Task: estimate the DFT-PBEsol result for a (110) slab of GaPt2Ti2Sb [I-42d, tetragonal] (4.3 Å film).
Answer: E_surf 1.73 J/m²

Task: estimate the WC result for the (100) surface of SrTe2 [I4/mcm] (10.4 Å film) (remark: doubtful: it includes the strain energy of another functional's geometry).
Answer: E_surf 0.47 J/m²

Task: estimate the DFT-PBEsol result for a (001) slab of FeSeS [P2_13, cubic] (13.8 Å film).
Answer: E_surf 1.22 J/m²

Q: What does DFT-PBEsol give for the (010) surface of BaAu2VSe4 [I222] (7.8 Å film)?
A: The E_surf is 0.14 J/m².

Task: estimate the DFT (LDA) result for a (10-11) slab of AgPt2 [P-3m1, trigonal] (13.6 Å film) (remark: doubtful: it includes the strain energy of another functional's geometry).
Answer: E_surf 2.04 J/m²

Q: What does DFT-HSE06 give for a (010) slab of CuNi3 [C2/m, monoclinic] (7.4 Å film) (remark: doubtful: it includes the strain energy of another functional's geometry)?
A: The E_surf is 1.36 J/m².

Task: estimate the vdW-DF2 result for the (100) surface of Be2SnGeP4 [I-4] (10.5 Å film) (remark: doubtful: it includes the strain energy of another functional's geometry).
Answer: E_surf 0.91 J/m²

Task: estimate the DFT-r2SCAN result for a (11-20) slab of SnCsSb [P6_3mc, hexagonal] (4.5 Å film).
Answer: E_surf 0.25 J/m²

Q: What does DFT-HSE06 give for a (100) slab of MgRa2F6 [I4/mmm, tetragonal] (6.1 Å film)?
A: The E_surf is 0.53 J/m².

Q: What does DFT-PBEsol give for the (11-20) surface of MgCuAs [P63mc] (6.1 Å film)?
A: The E_surf is 0.92 J/m².

Task: estimate the DFT-HSE06 result for a (101) slab of Al4FeMn [P4/mmm, tetragonal] (5.6 Å film) (remark: doubtful: it includes the strain energy of another functional's geometry).
Answer: E_surf 1.22 J/m²

Task: estimate the HISS result for a (100) slab of IrB [P4/nmm, tetragonal] (17.1 Å film) (remark: doubtful: it includes the strain energy of another functional's geometry).
Answer: E_surf 2.69 J/m²